First-principles data

orthorhombic Ni₃Co₂W₂ in Cmmm by BEEF-vdW → density of states within about 0.2 eV of the Fermi level 1.020 states/eV per atom, spin polarisation near the Fermi level -25.41 %, largest spin moment on one atom 1.603 μB
Rb2SnBrI3 in I4mm by HSE06 → computed smallest direct gap 1.338 eV
alpha-vanadium pentoxide in Pmmn, +4.5% shear strain between [001] and [010] by PBEsol → mean electron effective mass 2.70 m_e
monoclinic Nb₄Zr in C2/m by vdW-DF2 → volume 20.1 Å³/atom
monoclinic C₂H₂Cl₄ in P2₁/c by r2SCAN+rVV10 → formation energy -0.35 eV/atom
KAlTe2 in P42/m, -3% biaxial strain in the (001) plane by HSE06 → computed band gap 2.62 eV
La3CdO in Pm-3m by MACE-MPA-0 (machine-learned potential) → longitudinal speed of sound in a polycrystal 3.750 km/s, transverse speed of sound in a polycrystal 2.025 km/s, elastic Debye temperature 227.7 K
monoclinic PbSnPd₆In₄ in C2/m, +1% biaxial strain in the (100) plane, other dimensions held by PET-OMat-S (machine-learned potential) → energy relative to the unstrained cell 2.314 meV/atom, mean in-plane stress, positive in tension 1.907 GPa